Simulation summary

In1 N4 Sc2 Y1 (R-3m, No. 166), +2% (10-10) biaxial strain, out-of-plane dimension fixed; PET-OMAD-S+D3(BJ) (machine-learned potential); energy relative to the unstrained structure: 12.94 meV/atom; mean in-plane normal stress in the tension-positive convention: 8.292 GPa
Nb1 O7 Sc1 Y2 (Cm, No. 8), (010)-plane biaxial strain: +2.4%; PET-OMAD-S (machine-learned potential); energy relative to the unstrained structure: 9.053 meV/atom; mean in-plane normal stress in the tension-positive convention: 3.894 GPa
Cd1 Pb3 Te4 (Imma, No. 74), (100)-plane biaxial strain: -2.4%; r2SCAN; energy relative to the unstrained structure: 16.12 meV/atom; mean in-plane normal stress in the tension-positive convention: -3.374 GPa
Ba1 O6 Pb1 Zr2 (P4/mmm, No. 123), ε = +2% along [100], all other strain components zero; PET-MAD-S 1.6 (machine-learned potential); energy relative to the unstrained structure: 5.343 meV/atom; uniaxial stress (tension positive): 5.648 GPa
Fe1 Ni1 Pt2 (P4/mmm, No. 123), (110)-plane biaxial strain: +3%; EAM (force field); energy relative to the unstrained structure: 19.11 meV/atom; mean in-plane normal stress in the tension-positive convention: 8.086 GPa
H1 I1 Li2 O1 (Pnma, No. 62), sheared by +5.4% between the [100] and [010] axes; PBE; energy relative to the unstrained structure: 1.018 meV/atom; shear stress τ: 0.305 GPa
Cu1 Te2 Y1 (P3m1, No. 156), (10-10)-plane biaxial strain: +2.4%; PET-MAD-S 1.6+D3(BJ) (machine-learned potential); energy relative to the unstrained structure: 9.180 meV/atom; mean in-plane normal stress in the tension-positive convention: 2.174 GPa
rhombohedral Al4C3 (R-3m), +1.5% biaxial strain in the (11-20) plane; PBE; energy relative to the unstrained structure: 5.606 meV/atom; mean in-plane normal stress in the tension-positive convention: 5.065 GPa
Ag1 F2 Li1 (R-3m, No. 166), ε_[1-100] = -2%, uniaxial; PBE; energy relative to the unstrained structure: 1.007 meV/atom; uniaxial stress (tension positive): -1.288 GPa
PbSc2B2O7 (R32), -1% uniaxial strain along [0001]; PBE; energy relative to the unstrained structure: 0.376 meV/atom; uniaxial stress (tension positive): -0.652 GPa
chalcopyrite AgGaSe$_2$, ε_[100] = +1.6%, uniaxial; PET-OMat-S (machine-learned potential); energy relative to the unstrained structure: 0.717 meV/atom; uniaxial stress (tension positive): 0.546 GPa
As1 I3 (R-3, No. 148), ε_[1-100] = +2%, uniaxial; r2SCAN+D3(BJ); energy relative to the unstrained structure: 0.924 meV/atom; uniaxial stress (tension positive): 0.392 GPa
LiBaAs (P-6m2), +2.4% biaxial strain in the (0001) plane; PBE; energy relative to the unstrained structure: 8.209 meV/atom; mean in-plane normal stress in the tension-positive convention: 1.960 GPa
bridgmanite (MgSiO$_3$) (Pnma, No. 62), ε_[100] = -0.75%, uniaxial; PET-MAD-S 1.6 (machine-learned potential); energy relative to the unstrained structure: 0.673 meV/atom; uniaxial stress (tension positive): -3.582 GPa
Al2 As3 Ga2 P1 (Cm, No. 8), ε_[100] = -2%, uniaxial; MACE-MPA-0 (machine-learned potential); energy relative to the unstrained structure: 3.499 meV/atom; uniaxial stress (tension positive): -2.438 GPa
CdZnSeTe (R3m), +2.4% biaxial strain in the (10-10) plane, other dimensions held; MACE-MPA-0 (machine-learned potential); energy relative to the unstrained structure: 9.707 meV/atom; mean in-plane normal stress in the tension-positive convention: 2.045 GPa
Mo1 S4 V1, 2D form, uniaxial ΔL/L$_0$ = +1% along the in-plane direction orthogonal to a shortest lattice vector; MACE-MPA-0 (machine-learned potential); energy relative to the unstrained structure: 1.018 meV/atom; in-plane uniaxial stress (+ tensile, − compressive): 1.109 N/m
NbNiAl2 (I-4m2), -1.5% biaxial strain in the (001) plane; MACE-MPA-0 (machine-learned potential); energy relative to the unstrained structure: 5.688 meV/atom; mean in-plane normal stress in the tension-positive convention: -4.221 GPa
GaAl2Sb2As (P3m1), +3% biaxial strain in the (10-10) plane, other dimensions held; PET-OMAD-S (machine-learned potential); energy relative to the unstrained structure: 18.26 meV/atom; mean in-plane normal stress in the tension-positive convention: 3.448 GPa
NbVN2 (Pmm2), +0.8% biaxial strain in the (001) plane; SevenNet-l3i5 (machine-learned potential); energy relative to the unstrained structure: 2.149 meV/atom; mean in-plane normal stress in the tension-positive convention: 4.195 GPa
Al1 B5 N6 (Cm, No. 8), (100)-plane biaxial strain: -3.6%; PET-MAD-S 1.6 (machine-learned potential); energy relative to the unstrained structure: 43.81 meV/atom; mean in-plane normal stress in the tension-positive convention: -31.14 GPa
Co4 Cu1 Ni3 (Pmmm, No. 47), ε_[010] = +3%, uniaxial; PET-OMat-S (machine-learned potential); energy relative to the unstrained structure: 5.339 meV/atom; uniaxial stress (tension positive): 5.423 GPa
O6 Si2 Ti1 (C2, No. 5), (100)-plane biaxial strain: -0.5%; PBE; energy relative to the unstrained structure: 0.129 meV/atom; mean in-plane normal stress in the tension-positive convention: -0.304 GPa
ordered In$_{0.25}$Al$_{0.75}$As (Cm, No. 8), ε_[001] = -1%, uniaxial; SevenNet-l3i5+D3(BJ) (machine-learned potential); energy relative to the unstrained structure: 0.565 meV/atom; uniaxial stress (tension positive): -0.750 GPa
C1 N1 Ta1 W1 (Pm, No. 6), +4.5% (001) biaxial strain, out-of-plane dimension fixed; SevenNet-0 (machine-learned potential); energy relative to the unstrained structure: 61.95 meV/atom; mean in-plane normal stress in the tension-positive convention: 17.16 GPa
ordered Cd$_{0.2}$Zn$_{0.8}$S (I-4m2, No. 119), (110)-plane biaxial strain: +2%; Stillinger-Weber (force field); energy relative to the unstrained structure: 4.519 meV/atom; mean in-plane normal stress in the tension-positive convention: 1.735 GPa
Mo1 S3 Se1 W1 (P3m1, No. 156), (0001)-plane biaxial strain: +1.6%; PET-OMat-S+D3(BJ) (machine-learned potential); energy relative to the unstrained structure: 7.267 meV/atom; mean in-plane normal stress in the tension-positive convention: 3.945 GPa
Fe2 Mn1 Ni3 (P4/mmm, No. 123), +1% (001) biaxial strain, out-of-plane dimension fixed; MACE-MPA-0 (machine-learned potential); energy relative to the unstrained structure: 1.982 meV/atom; mean in-plane normal stress in the tension-positive convention: 2.707 GPa
Ga7 N2 P5 (R3m, No. 160), (0001)-plane biaxial strain: +1%; LDA; energy relative to the unstrained structure: 2.229 meV/atom; mean in-plane normal stress in the tension-positive convention: 2.024 GPa
Ge1 Sc2 Se1 Te3 (Imm2, No. 44), ε_[001] = -1.5%, uniaxial; PBEsol; energy relative to the unstrained structure: 2.808 meV/atom; uniaxial stress (tension positive): -2.110 GPa
Ni1 Rb2 Te2 (Immm, No. 71), sheared by +1.5% between the [100] and [010] axes; r2SCAN+rVV10; energy relative to the unstrained structure: 0.477 meV/atom; shear stress τ: 0.307 GPa
β-Ge3N4 (P63/m), +1.6% uniaxial strain along [0001], other dimensions held; PBE; energy relative to the unstrained structure: 3.773 meV/atom; uniaxial stress (tension positive): 5.852 GPa